Computed values

formula, symmetry, functional, minimum nearest-neighbour distance [angstrom]
VTi2C2, C2/m, r²SCAN, 1.977
fergusonite TaYO4, C2/c, HSE06, 1.858